## Y$_{4}$Ir$_{3}$Pd in P4/mmm
r2SCAN results
CIE L*: 75
CIELAB a* (+ red, − green): 5
b* coordinate in CIELAB colour space: 16
chroma (C*$_{ab}$): 16